Computed values

## C15 ZrZn2, (311) surface plane
r2SCAN results
E_vac − E_F: 3.95 eV

## monoclinic AgInGe2O6 in C2/c
HSE06 results
atomic volume: 13.0 Å^3/atom

## hexagonal zinc scandium gallium oxide (ZnSc2Ga2O7) in P6_3mc, (10-10) surface plane
r2SCAN results
ionization potential: 6.01 eV

## trigonal In2Al(BO3)3 in P-3c1
HSE06 results
computed smallest direct gap: 5.69 eV
computed band gap with SOC: 5.31 eV
crystallographic density D_x: 5.02 g/cc
formation energy with respect to competing phases: 12 meV per atom

## rhombohedral lutetium(III) telluride in R-3m
HSE06 results
computed smallest direct gap: 2.53 eV
computed band gap with SOC: 1.35 eV

## rhombohedral Ta-Au compound Ta9Au2 in R-3m, (11-20) surface plane
r2SCAN results
surface energy γ: 2.31 J m-2

## monoclinic Ca16PbSi7O32 in Pm
PBE0 results
crystallographic density D_x: 3.28 g/cc
formation energy with respect to competing phases: 19 meV per atom

## monoclinic Bi31TcAs16TeS31 in Pm
r²SCAN+rVV10 results
ΔH_f: -0.27 eV atom⁻¹

## monoclinic Ba3GeI2 in C2/m
r2SCAN results
ΔH_f: -1.44 eV atom⁻¹

## orthorhombic rubidium pertechnetate in Pbcn
r²SCAN+rVV10 results
ΔH_f: -1.84 eV atom⁻¹

## RbCu2TaTe4 in Ama2, (010) surface
r²SCAN+rVV10 results
surface energy γ: 0.21 J m-2

## orthorhombic Li6O2Te in Pmmn
HSE06 results
atomic volume: 15.0 Å^3/atom